Calculated properties

monoclinic HfO2 [P21/c], Si on Hf's site next to Sn on Hf's site, charge -1, spin 1/2, about C1 symmetry, nucleus: Hf with 7 O at 2.05 to 2.26 Å, 4.02 Å from the atom with the most spin / DFT-HSE06 (remark: this charge is never the stable one; the isotropic part lacks core polarization) / principal ¹⁷⁷Hf hyperfine value (smallest in size): 8.79 MHz / principal ¹⁷⁷Hf hyperfine value (middle in size): 9.13 MHz / principal ¹⁷⁷Hf hyperfine value (largest in size): 12.5 MHz